With DFT-PBE, we obtain for ScAl3O6 [R3] an electron effective mass of 2.54 m0.

Calculations on ordered W0.5Mo0.5O2 [Cm] (under 4.5 GPa pressure) with DFT (LDA) (remark: doubtful) yield an electron effective mass of 0.61 m0.